Computed values

1. AlVC2 [P3m1], (11-20) surface, 5.1 Å film: PBE mean distance to the nearest neighbour 1.877 Å, distance between the film's outermost nuclei 3.738 Å, shortest distance between two atoms 1.526 Å